HfSSe (P3m1), +1% uniaxial strain along [11-20]
functional: PBE+D3(BJ)
avg. transverse strain ε_T: -0.181 %

MoAs (No. 109), biaxial ε_∥ = -1%, (001) plane
functional: GGA-PBEsol
relative change in the (001) interplanar spacing: 1.151 %

Mg₃Al₂SnO₈ (No. 8)
functional: r²SCAN
calculated energy band gap: 3.66 eV

orthorhombic GeS (Pnma), +1% biaxial strain in the (100) plane
functional: rSCAN
average electron effective mass: 0.28 m₀

PrOCl (No. 129), biaxial ε_∥ = -3%, (001) plane
functional: GGA-PBE
calculated energy band gap: 0.00 eV

Ag₂PtO₂ (No. 166), at the lattice parameters of Ag₂NiO₂
functional: GGA-PBE
average nearest-neighbour interatomic distance: 2.263 angstrom
mean distance d_avg of the 6 nearest atoms from the Pt site: 2.071 angstrom

CuZnO₂ (No. 156)
functional: DFT-LDA
formation energy: -1.12 eV per atom

FeCo2NiB4 (Pm)
functional: DFT-LDA
remark: doubtful
DOS near E_F (about ±0.2 eV): 0.236 states/eV per atom